First-principles data

According to LDA, GeSn3TeSe3 in Immm (remark: doubtful: it includes the strain energy of another functional's geometry) has an E − E(Amm2 ordering) of 3.339 meV atom⁻¹. According to PET-OMat-S (machine-learned potential), HfZr6In in Amm2 has an average volume per atom of 22.9 A^3/atom. According to r²SCAN+D3(BJ), α-tin monoxide (under uniaxial strain of +2.4% in the [110] direction) has a computed smallest valence-to-conduction band gap at the same k-point of 2.176 eV. Experimentally, unstrained SnO (P4/nmm) has a smallest direct gap of 2.27 eV. At the LAK level, BaAg2GeSSe3 in P1 shows a computed smallest valence-to-conduction band gap at the same k-point of 1.039 eV. According to LDA, Mg2AgGaTe3Se in Cm has an electron effective mass m* of 0.11 mₑ. According to r²SCAN, ordered W0.8Mo0.2N in P-6m2 (-0.5% (11-20) biaxial strain) has an average volume per atom of 10.2 A^3/atom. According to MEAM (force field), Cr3Co in Pm-3n (remark: without LO-TO splitting) has a highest phonon wavenumber at q = 0 (without LO–TO splitting) of 430 cm⁻¹. According to r²SCAN+rVV10, W2V2STe7 in P3m1 has an average volume per atom of 24.8 A^3/atom. According to PBEsol, Ti5Nb4Ir in P4/mmm (using the Ti5Mo4Ir cell parameters) has a B_0 of 205 GPa. At the PBEsol level, Na2CaMnP2O8 in P-3m1 shows a net magnetic moment μ of 0.36 μ_B/atom. According to SevenNet-0+D3(BJ) (machine-learned potential), Ba2CaO3 in P-3m1 has a shear modulus (VRH average) of 35.55 GPa, a VRH Young's modulus of 91.67 GPa, an elastic stiffness constant C11 of 111.9 GPa, an elastic stiffness constant C12 of 52.20 GPa, an elastic stiffness constant C13 of 48.19 GPa and an elastic stiffness constant C33 of 132.7 GPa. At the MACE-MPA-0+D3(BJ) (machine-learned potential) level, HgScAlSe2Te2 in C2 shows a formation energy from the elements of -0.66 eV atom⁻¹. According to r²SCAN, SmSnO in P4/nmm has a net magnetic moment μ of 1.78 μ_B/atom. According to r²SCAN+D3(BJ), InAl2GaN3As in Pm has a mean density of states in a window of roughly ±0.2 eV centred on E_F of 0.043 states/eV per atom. At the EAM (force field) level, AgAl5 in P-3m1 shows a B_0 of 87 GPa. At the PBEsol level, Ti3Cr2C2N3 in I4mm (under 8 GPa) shows a net magnetic moment μ of 0.27 μ_B/atom. According to rSCAN, Nb2AlC MAX phase in P63/mmc has a mean density of states in a window of roughly ±0.2 eV centred on E_F of 0.373 states/eV per atom. According to PBEsol, NbMnRuGa in F-43m (-4.5% biaxial strain in the (001) plane, other dimensions held) has a mean density of states in a window of roughly ±0.2 eV centred on E_F of 0.854 states/eV per atom, an avg. Fermi velocity v_F of 2.428 10⁵ m/s, a DOS spin polarization near E_F of -65.27 %, a highest spin magnetic moment among all atomic sites of 0.772 μ_B, a spin-orbit-induced magnetic anisotropy energy (positive for an easy axis) of -0.003 meV atom⁻¹ and a K_MCA (> 0 for an easy axis) of -0.041 MJ/m³. According to PBEsol, Sc2In2GaN5 in R3m has an electron effective mass m* of 0.45 mₑ. At the Stillinger-Weber (force field) level, Hg3ZnSTe3 in R3m shows an average volume per atom of 29.9 A^3/atom. At the HSE06 level, TiIr2 in Cmmm (remark: without LO-TO splitting) shows a highest phonon wavenumber at q = 0 (without LO–TO splitting) of 322 cm⁻¹. At the PET-MAD-S 1.6 (machine-learned potential) level, MgCu2WN4 in I-42m (remark: without LO-TO splitting) shows a highest phonon wavenumber at q = 0 (without LO–TO splitting) of 804 cm⁻¹. According to mBEEF, Zr2Fe2Ir4CoNi3Ga4 in Fmm2 has a mean density of states in a window of roughly ±0.4 eV centred on E_F of 0.502 states/eV per atom, a DOS spin polarization near E_F of 4.23 % and a highest spin magnetic moment among all atomic sites of 2.998 μ_B. According to PET-OMAD-S (machine-learned potential), HfMoSn2S8 in C2/m (-0.8% (001) biaxial strain) has an energy difference ΔE with respect to the unstrained lattice of 0.818 meV atom⁻¹ and a mean in-plane stress σ_∥ (positive = tensile) of -0.722 GPa.